Computed values

PET-OMAD-S (machine-learned potential) predicts that YPtAg2 (I4/mmm) has a formation energy of -0.57 eV/atom.

HISS gives the (112̄0) surface of Cs₃K₂AuAs₂ (R3̄m) (14.9 Å thick film) (remark: doubtful: it includes the strain energy of another functional's geometry) a surface energy of 0.31 J/m2.

HSE03 gives the (100) surface of In₅Cl₃I₂ (C2/m) (19.0 Å thick film) an electron affinity of 3.30 eV.

PBEsol predicts that the (010) surface of ScIn₄N₅ (Cm) (7.0 Å thick film) has a computed smallest direct gap of 0.769 eV.

EAM (force field) gives PdNiCu2 (R-3m) a volume of 12.6 Å³/atom.

LDA predicts that the (010) surface of Ba₂CuZn (Amm2) (14.0 Å thick film) (remark: doubtful: it includes the strain energy of another functional's geometry) has a surface energy of 0.84 J/m2.

r2SCAN gives neutral Si on the Ge site (SiGe) in LaIrGe₂Si (I4mm) (25-atom cell, chemical potentials of the pure elements) a formation energy of -0.20 eV.

HSE06 gives neutral Fe on the Co site (FeCo) (8-fold site) in Fe₂Co₃ (I4/mmm) (calculated in a cell of 25 atoms) a density of states within about 0.4 eV of the Fermi level of 0.245 states/eV per atom, a spin polarisation near the Fermi level of -10.94 %, a net spin moment of the cell of 58.24 μB and a largest spin moment on one atom of 3.194 μB.

HSE06 gives a neutral Fe vacancy in Be12Fe (I4/mmm) (52-atom cell, Be-rich) (remark: doubtful: it includes the strain energy of another functional's geometry) a formation energy of 2.76 eV.

PET-OMat-S (machine-learned potential) gives TiCoAl₂ (R3̄m) (remark: doubtful: the cell is unstable against strain in DFT) a shear modulus (Hill average) of 40.25 GPa, a Young's modulus (Hill average) of 108.0 GPa, an elastic constant C11 of 188.1 GPa, an elastic constant C12 of 74.32 GPa, an elastic constant C13 of 65.39 GPa and an elastic constant C33 of 238.6 GPa.

PET-OMAD-S (machine-learned potential) predicts that a neutral Ba interstitial (Baᵢ) in BaAu₂GeSn (P4/nmm) (30-atom cell, chemical potentials of the pure elements) has a formation energy of 2.26 eV.

HSE06 predicts that Pt₁₂SiGe₃ (P4̄2m) has a computed band gap of 0.00 eV.

HSE06 gives neutral N on the As site (NAs) (site 1 of 2) in Al₄NAs₃ (C2) (calculated in a cell of 48 atoms) a density of states within about 0.4 eV of the Fermi level of 0.087 states/eV per atom.

DSH predicts that MgCd2Zn3Te6 (Pmm2) has a computed widest gap near the Fermi level of 2.471 eV and a computed gap between filled and empty levels of 2.471 eV.

LDA gives Nb₃Co (Pm3̄n) a density of states within about 0.4 eV of the Fermi level of 1.070 states/eV per atom.

r2SCAN gives SrCo₂GeN (Cmcm) a lattice constant a of 3.914 Å, a lattice constant b of 10.76 Å, a lattice constant c of 6.794 Å, a density of 6.779 g/cm³, a mean distance to the nearest neighbour of 2.053 Å and a shortest distance between two atoms of 1.726 Å.

r2SCAN predicts that the (112̄0) surface of CdZn₃Se₃Te (P3m1) (8.2 Å thick film) has an electron affinity of 3.61 eV.

HSE06 predicts that Fe₄PdNi₇ (Cmmm) has a density of states within about 0.4 eV of the Fermi level of 0.294 states/eV per atom, a spin polarisation near the Fermi level of -30.86 % and a largest spin moment on one atom of 3.313 μB.

PBEsol+DMFT gives the (110) surface of MgFeRhPt (F4̄3m) (8.6 Å thick film) a largest lasting moment of a d shell in the paramagnet of 2.925 μB and a largest instantaneous moment of a d shell of 3.052 μB.

HSE06 predicts that the (101̄0) surface of CaLa₂Ag₆ (P6/mmm) (14.3 Å thick film) has a density of states within about 0.2 eV of the Fermi level of 0.606 states/eV per atom.

PBEsol gives a neutral H interstitial in WMo15 (Cmmm) (32-atom cell, W-rich) a formation energy of 0.51 eV.

WC predicts that the (100) surface of K₂MgGeS₄ (C2) (7.1 Å thick film) has an electron affinity of 1.57 eV.

PBEsol predicts that the (101̄0) surface of Sc₃RuGa₂Al₃ (P6̄2m) (11.4 Å thick film) has a density of states within about 0.2 eV of the Fermi level of 0.755 states/eV per atom.

PBEsol predicts that YCuZn (P6̄2m) has a volume of 18.0 Å³/atom.